{"formula": "BaSb2Zn", "sg": "P4/nmm", "case": "+2.4% (001) biaxial strain", "xc": "r2SCAN+SOC", "average volume per atom [Å^3/atom]": 31.2}
{"formula": "Au3Ta", "sg": "Pmmn", "xc": "PET-OMat-S (machine-learned potential)", "enthalpy of formation [eV atom⁻¹]": -0.04}
{"formula": "AgO4Re", "sg": "I41cd", "xc": "PBE0", "remark": "doubtful: the cell isn't fully relaxed", "elastic constant C33 [GPa]": 65.88, "elastic constant C44 [GPa]": 6.61, "Poisson's ratio νH in the Hill approximation": 0.384, "isotropic aggregate VP [km/s]": 2.311, "aggregate shear-wave velocity VS [km/s]": 1.004, "Debye temperature from elastic constants [K]": 128.1}
{"formula": "Hg3Te7Zn4", "sg": "R3m", "case": "-4.5% (0001) biaxial strain", "xc": "DFT-PBEsol", "average volume per atom [Å^3/atom]": 29.0}
{"formula": "MoCl4", "sg": "C2/m", "xc": "rev-vdW-DF2", "average volume per atom [Å^3/atom]": 22.6}
{"formula": "B2GaN4Sc", "sg": "I-4m2", "xc": "PET-OMAD-S (machine-learned potential)", "remark": "doubtful: it relaxed to a cell whose proportions differ from the given one's by over 8%; without LO-TO splitting", "ω_max(Γ) [cm⁻¹]": 1570}
{"formula": "Mo3Pt5", "sg": "Pbam", "xc": "DFT-PBEsol", "compression modulus [GPa]": 293}
{"formula": "Fe2LaSi", "sg": "P63/mmc", "xc": "PET-OMat-S (machine-learned potential)", "average volume per atom [Å^3/atom]": 18.6}
{"formula": "Cr6SnSi", "sg": "P3", "xc": "DFT (LDA)", "remark": "doubtful: it includes the strain energy of another functional's geometry", "total-energy difference E − E(ordered Pm-3) [meV atom⁻¹]": -10.21}
{"formula": "AgCu3Zn4", "sg": "P4/mmm", "case": "uniaxial [001] strain of +0.75%", "xc": "DFT-r2SCAN", "a-axis lattice constant [Å]": 3.960, "unit-cell parameter c [Å]": 6.764, "calculated density [g/cm³]": 8.765, "nearest-neighbor distance averaged over all atoms [Å]": 2.572, "d_max from Ag to its first coordination shell [Å]": 2.800}
{"formula": "Cd3MgSe3Te", "sg": "P3m1", "xc": "DFT-PBEsol", "enthalpy of formation [eV atom⁻¹]": -0.66}
{"formula": "C12H4N4S3", "sg": "Pna21", "case": "pressure: 3 GPa", "xc": "DD-r2SCANH", "theoretical smallest direct gap [eV]": 2.234}
{"formula": "CoPb", "sg": "C2/m", "xc": "DFT-r2SCAN", "calculated density [g/cm³]": 12.38, "nearest-neighbor distance averaged over all atoms [Å]": 2.610, "a-axis lattice constant [Å]": 12.98, "lattice parameter b [Å]": 4.195, "unit-cell parameter c [Å]": 5.315, "cell angle beta (conventional cell) [deg]": 99.39}
{"formula": "AsRuSr", "sg": "P4/nmm", "xc": "r2SCAN+D3(BJ)", "frequency of the lowest Γ-point optical mode (negative values denote imaginary frequencies) [cm⁻¹]": 90.02}
{"formula": "B2GeN4Zn", "sg": "I-42m", "xc": "N12", "elastic constant C33 [GPa]": 518.9, "elastic constant C44 [GPa]": 218.7, "Poisson's ratio νH in the Hill approximation": 0.221, "isotropic aggregate VP [km/s]": 9.592, "aggregate shear-wave velocity VS [km/s]": 5.739, "Debye temperature from elastic constants [K]": 940.2}
{"formula": "BeCu2TiSe4", "sg": "I-42m", "xc": "DFT-r2SCAN", "theoretical smallest direct gap [eV]": 0.952}
{"formula": "C13H9BrN2O2Se", "sg": "P21/c", "xc": "rVV10", "average volume per atom [Å^3/atom]": 10.8}
{"formula": "GaPt4Y4", "sg": "C2/m", "xc": "DFT-r2SCAN", "calculated density [g/cm³]": 10.29, "nearest-neighbor distance averaged over all atoms [Å]": 2.754, "a-axis lattice constant [Å]": 10.44, "lattice parameter b [Å]": 3.951, "unit-cell parameter c [Å]": 10.04, "cell angle beta (conventional cell) [deg]": 109.9}
{"formula": "Al4As4TeZn", "sg": "R3m", "xc": "DFT-r2SCAN", "compression modulus [GPa]": 70}
{"formula": "Cd2PbS3", "sg": "C2/c", "xc": "DFT-r2SCAN", "hole effective mass (harmonic mean over directions) [mₑ]": 0.335}
{"formula": "C10H12O8", "sg": "P-1", "case": "at 3 GPa", "xc": "HSE06+D3(BJ)", "remark": "doubtful", "hole effective mass (harmonic mean over directions) [mₑ]": 3.909}
{"formula": "RbTe", "sg": "Pbam", "case": "under uniaxial strain of +2.4% in the [100] direction, other dimensions fixed", "xc": "DFT-PBEsol", "frequency of the lowest Γ-point optical mode (negative values denote imaginary frequencies) [cm⁻¹]": 18.50}
{"formula": "Al8CoNi4Rh", "sg": "P2/m", "xc": "DFT-r2SCAN", "mean density of states in a window of roughly ±0.4 eV centred on EF [states/eV per atom]": 0.235}
{"formula": "SSb", "sg": "C2/m", "xc": "HSE06+D3(BJ)", "theoretical band-gap energy [eV]": 0.00}